According to hybrid DFT (HSE06), the paramontroseite VO2 (100) surface (t_film = 13.9 Å) has a net magnetic moment of 0.33 μB per atom. According to DFT-PBEsol, Ni5Mn (space group Cmmm, No. 65) has a net magnetic moment of 0.99 μB per atom. According to optPBE-vdW, the Mn2NbZr (110) surface (space group P4/mmm, No. 123) (t_film = 6.5 Å) has a net magnetic moment of 0.57 μB per atom. According to DFT (r2SCAN), the orthorhombic perovskite VScO3 (001) surface (t_film = 5.0 Å) has a net magnetic moment of 0.40 μB per atom. At the DFT (r2SCAN) level, the (001) surface of Pb2RuBiO6 (space group P21/c) (12.5 Å film) (remark: not the ground state) shows a net magnetic moment of 0.30 μB per atom. According to HISS, HNiOCl (space group P6_3mc, No. 186) has a net magnetic moment of 0.50 μB per atom. According to DFT (r2SCAN), the ε-HFeO2 (100) surface (space group Pmn2_1, No. 31) (t_film = 8.3 Å) has a net magnetic moment of 1.25 μB per atom. According to DFT (r2SCAN), Pt3FeV2Ti6N3 (space group C2/m, No. 12) has a net magnetic moment of 0.34 μB per atom. According to hybrid DFT (HSE06), the Ni5Pd2Fe (100) surface (space group I4/mmm, No. 139) (t_film = 7.3 Å) has a net magnetic moment of 1.04 μB per atom. According to DFT (LDA), a sheet of HfV2SnS8 (space group Pm) (2 layers) has a net magnetic moment of 0.14 μB per atom. According to HISS, VErO4 (space group I4_1/a, No. 88) has a net magnetic moment of 0.50 μB per atom. According to DFT-PBEsol, Cu3AlTi (space group R3m, No. 160) has a net magnetic moment of 0.04 μB per atom. According to DFT (r2SCAN), FePrSi (space group P4/nmm, No. 129) (remark: doubtful: the cell isn't fully relaxed) has a net magnetic moment of 1.75 μB per atom. According to hybrid DFT (HSE06), a sheet of V2MnBr6 (space group C2/m) (1 layer) (remark: not the ground state) has a net magnetic moment of 1.22 μB per atom. According to DFT (r2SCAN), a (001) film of RuIr3Co (about 10 Å thick (on the ordered crystal's own axes), with Ni for the outermost Ir) has a net magnetic moment of 0.71 μB per atom. At the DFT (r2SCAN) level, the CrAgBaTe3 (001) surface (space group P2_1/m, No. 11) (t_film = 9.5 Å) shows a net magnetic moment of 0.50 μB per atom. At the hybrid DFT (HSE06) level, the TlCo2Se2 (101) surface (space group I4/mmm, No. 139) (t_film = 10.9 Å) shows a net magnetic moment of 0.87 μB per atom. According to DFT (r2SCAN), Co4Ni5Pt (space group Amm2) has a net magnetic moment of 1.15 μB per atom. At the r2SCAN+rVV10 level, YMn3Al2Ga2O12 (space group C2/m) (remark: not the ground state) shows a net magnetic moment of 0.60 μB per atom. At the HSE12s level, the MnFrBr3 (10-10) surface (space group P6_3/mmc, No. 194) (t_film = 6.6 Å) (remark: not the ground state) shows a net magnetic moment of 1.00 μB per atom. According to DFT (r2SCAN), the (110) surface of V2CrCo (space group P4/mmm) (6.1 Å film) (remark: doubtful) has a net magnetic moment of 0.29 μB per atom. According to DFT (r2SCAN), Cu10NiCo3 (space group C2, No. 5) has a net magnetic moment of 0.41 μB per atom. According to hybrid DFT (HSE06), Pd5Fe4 (space group I4/mmm, No. 139) has a net magnetic moment of 1.71 μB per atom. According to PBEsol+SOC, the AlCoTi (100) surface (space group I4mm, No. 107) (t_film = 5.6 Å) has a net magnetic moment of 0.39 μB per atom. At the SOGGA level, the V3SrO8 (100) surface (space group C2/m, No. 12) (t_film = 4.3 Å) shows a net magnetic moment of 0.08 μB per atom. According to hybrid DFT (HSE06), the Eu2PBr (10-10) surface (space group R-3m, No. 166) (t_film = 4.9 Å) has a net magnetic moment of 3.50 μB per atom. According to SOGGA, Co2TaTe3 (space group P2_1/m, No. 11) has a net magnetic moment of 0.34 μB per atom. According to DFT (r2SCAN), CuTbSb2 (space group P4/nmm, No. 129) has a net magnetic moment of 1.47 μB per atom. At the r2SCAN+rVV10 level, VBaF6 (space group R-3m, No. 166) shows a net magnetic moment of 0.12 μB per atom. At the r2SCAN+rVV10 level, GaCo3Sc2 (space group P6_3/mmc, No. 194) shows a net magnetic moment of 0.64 μB per atom. According to DFT (r2SCAN), SnNi2Ce2 (space group Immm, No. 71) has a net magnetic moment of 0.31 μB per atom. At the r2SCAN+rVV10 level, the FeNbGe (010) surface (space group Pnma, No. 62) (t_film = 9.5 Å) shows a net magnetic moment of 0.77 μB per atom.